Computed values

CaLa₂ZrO₆ [R3, #146], fixed SrLa₂ZrO₆ cell | DFT-PBEsol | mean nearest-neighbor separation: 2.210 Å | average distance from the Ca site to its 6 nearest neighbors: 2.402 Å
ordered Ba₀.₅Sr₀.₅Bi₅ [C2/m, #12], +6.75% shear, axes [010] and [100] | DFT-PBEsol | mean nearest-neighbor separation: 3.214 Å | distance from strontium to the closest atom in its first coordination shell: 3.441 Å | longest Sr bond length in the first coordination shell: 4.293 Å
Cu₃Sn₂Pb [R32, #155], fixed Ir₃Sn₂Pb cell | DFT (r2SCAN) | mean nearest-neighbor separation: 2.685 Å | average distance from the Cu site to its 8 nearest neighbors: 2.753 Å
ordered Mg₀.₂Zn₀.₈Se₀.₂Te₀.₈ [Imm2, #44], +2.4% [001] uniaxial strain, lateral dimensions fixed | DFT (r2SCAN) | mean nearest-neighbor separation: 2.638 Å | distance from zinc to the closest atom in its first coordination shell: 2.539 Å | longest Zn bond length in the first coordination shell: 2.666 Å
SnSiO4 [Cmmm], +3% biaxial strain in the (010) plane, other dimensions held | DFT (r2SCAN) | mean nearest-neighbor separation: 1.883 Å | distance from silicon to the closest atom in its first coordination shell: 1.810 Å | longest Si bond length in the first coordination shell: 1.898 Å
MgPtP [P6̄m2, #187], fixed MgNiP cell | DFT (r2SCAN) | mean nearest-neighbor separation: 2.379 Å | average distance from the Pt site to its 3 nearest neighbors: 2.153 Å
Mg2CdSc6In3 [C2/m], +2.4% biaxial strain in the (100) plane, other dimensions held | DFT (r2SCAN) | mean nearest-neighbor separation: 3.136 Å | distance from cadmium to the closest atom in its first coordination shell: 3.142 Å | longest Cd bond length in the first coordination shell: 3.375 Å
VPd₂ [Cmcm, #63], fixed VCu₂ cell | DFT-PBEsol | mean nearest-neighbor separation: 2.517 Å | average distance from the Pd site to its 12 nearest neighbors: 2.565 Å
ordered Hf₁.₅Zr₀.₅Sn [P4̄m2, #115], under biaxial strain of -1.5% in the (001) plane, other dimensions fixed | DFT (r2SCAN) | mean nearest-neighbor separation: 2.890 Å | distance from zirconium to the closest atom in its first coordination shell: 2.887 Å | longest Zr bond length in the first coordination shell: 2.997 Å
ordered Mg₀.₅Hg₀.₅Te [P4̄m2, #115], under biaxial strain of +1% in the (001) plane, other dimensions fixed | hybrid DFT (HSE06) | mean nearest-neighbor separation: 2.828 Å | distance from tellurium to the closest atom in its first coordination shell: 2.818 Å | longest Te bond length in the first coordination shell: 2.861 Å
InGaAl₄N₃P₃ [Cm, #8], +3% [100] uniaxial strain, lateral dimensions fixed | DFT (r2SCAN) | mean nearest-neighbor separation: 2.064 Å | distance from indium to the closest atom in its first coordination shell: 2.221 Å | longest In bond length in the first coordination shell: 2.535 Å
chalcopyrite CuAlS2 [I-42d], +3% biaxial strain in the (110) plane, other dimensions held | hybrid DFT (HSE06) | mean nearest-neighbor separation: 2.312 Å | distance from aluminum to the closest atom in its first coordination shell: 2.290 Å | longest Al bond length in the first coordination shell: 2.302 Å
GaAg₃ [P6̄m2, #187], fixed AuAg₃ cell | DFT (r2SCAN) | mean nearest-neighbor separation: 2.877 Å | average distance from the Ga site to its 12 nearest neighbors: 2.886 Å
TiHf₂CN₂ [I4mm, #107], fixed TiNb₂CN₂ cell | DFT (r2SCAN) | mean nearest-neighbor separation: 2.145 Å | average distance from the Hf site to its 6 nearest neighbors: 2.203 Å
GdGaO₃ [R3̄c, #167], fixed GdAlO₃ cell | DFT-PBEsol | mean nearest-neighbor separation: 1.966 Å | average distance from the Ga site to its 6 nearest neighbors: 1.906 Å
ordered Ta₂Ge₀.₅Si₀.₅ [I422, #97], fixed Hf₄GeSi cell | DFT (r2SCAN) | mean nearest-neighbor separation: 2.727 Å | average distance from the Ta site to its 15 nearest neighbors: 3.187 Å
ordered TiPtS₁.₅Se₂.₅ [Pm, #6], +2.25% [001] uniaxial strain, lateral dimensions fixed | rVV10 | mean nearest-neighbor separation: 2.503 Å | distance from sulfur to the closest atom in its first coordination shell: 2.448 Å | longest S bond length in the first coordination shell: 2.455 Å
YScGaN₃ [P3m1, #156], +1.5% [11̄00] uniaxial strain, lateral dimensions fixed | DFT (r2SCAN) | mean nearest-neighbor separation: 2.257 Å | distance from nitrogen to the closest atom in its first coordination shell: 2.206 Å | longest N bond length in the first coordination shell: 2.371 Å
SnZn₄Se₅ [Imm2, #44], under biaxial strain of +1% in the (001) plane, other dimensions fixed | DFT (r2SCAN) | mean nearest-neighbor separation: 2.506 Å | distance from zinc to the closest atom in its first coordination shell: 2.444 Å | longest Zn bond length in the first coordination shell: 2.628 Å
MnVCo₆Si₄ [C2/m, #12], fixed MnVCo₆Ga₄ cell | DFT-PBEsol | mean nearest-neighbor separation: 2.417 Å | average distance from the Si site to its 14 nearest neighbors: 2.617 Å
CoWF₆ [R3̄, #148] | DFT-PBEsol | mean nearest-neighbor separation: 1.953 Å
TiAgZnCd [P4mm], on the lattice of TiAgZnIn | DFT (r2SCAN) | mean nearest-neighbor separation: 2.798 Å | average distance from the Cd site to its 12 nearest neighbors: 3.000 Å
MnNbVO6 [P1], on the lattice of CuNbVO6 | DFT-PBEsol | mean nearest-neighbor separation: 1.809 Å | average distance from the Mn site to its 4 nearest neighbors: 1.963 Å
In3GaAs4 [P-4m2], +1.5% biaxial strain in the (110) plane, other dimensions held | DFT (r2SCAN) | mean nearest-neighbor separation: 2.608 Å | distance from arsenic to the closest atom in its first coordination shell: 2.531 Å | longest As bond length in the first coordination shell: 2.661 Å
W₃Ge [P4/mmm, #123], fixed V₃Ge cell | DFT (r2SCAN) | mean nearest-neighbor separation: 2.604 Å | average distance from the W site to its 12 nearest neighbors: 2.676 Å
AlCdPt₂In₂ [P4̄m2, #115], fixed MgCdPt₂In₂ cell | DFT (r2SCAN) | mean nearest-neighbor separation: 2.726 Å | average distance from the Al site to its 4 nearest neighbors: 2.671 Å
Zr₃NbGa₂C₂ [P3m1, #156], fixed Zr₃NbAl₂C₂ cell | DFT (r2SCAN) | mean nearest-neighbor separation: 2.442 Å | average distance from the Ga site to its 12 nearest neighbors: 3.127 Å
TaP [I4₁md, #109], under biaxial strain of +1.6% in the (001) plane, other dimensions fixed | DFT (r2SCAN) | mean nearest-neighbor separation: 2.546 Å | distance from phosphorus to the closest atom in its first coordination shell: 2.546 Å | longest P bond length in the first coordination shell: 2.567 Å
PbCdSe₂ [R3m, #160], fixed PbHgSe₂ cell | r²SCAN+rVV10 | mean nearest-neighbor separation: 2.757 Å | average distance from the Cd site to its 3 nearest neighbors: 2.687 Å
beta-MoB, under biaxial strain of +3.6% in the (100) plane, other dimensions fixed | DFT (r2SCAN) | mean nearest-neighbor separation: 2.131 Å | distance from molybdenum to the closest atom in its first coordination shell: 2.361 Å | longest Mo bond length in the first coordination shell: 2.626 Å
YNbP₂ [R3̄m, #166], fixed YHfP₂ cell | DFT (r2SCAN) | mean nearest-neighbor separation: 2.672 Å | average distance from the Nb site to its 6 nearest neighbors: 2.623 Å
rock-salt CaO [Fm3̄m, #225], +3% shear, axes [110] and [001] | DFT (r2SCAN) | mean nearest-neighbor separation: 2.405 Å | distance from calcium to the closest atom in its first coordination shell: 2.405 Å | longest Ca bond length in the first coordination shell: 2.405 Å